Compound & Symmetry & System & Method & Result \\
\hline
Ca8Al3 & C2/m & - & r²SCAN & energy of formation -0.17 eV per atom \\
N4Si2W & P-6m2 & - & r2SCANh & calculated least direct gap 2.90 eV; calculated band gap with spin-orbit coupling 2.49 eV; density 6.66 g/cm³; energy above competing phases -77 meV/atom \\
Br4S4Sb3Y & Pm & - & r²SCAN & net moment 0.00 μB per atom \\
Li6TlSn8Br24 & C2 & - & HSEsol & volume 31.7 Å³ per atom \\
chalcopyrite ZnSiP2 & I-42d & - & r²SCAN & volume 18.9 Å³ per atom \\
Lu2CuAl3 & R-3m & (02-21) surface & r²SCAN & surface energy 1.47 J/m² \\
AlCuMg2S4 & Pmn21 & - & r²SCAN & shear modulus 26 GPa; Young's modulus 69 GPa \\
BrNi2Si2Sm2 & P-4m2 & - & r²SCAN & volume 21.2 Å³ per atom \\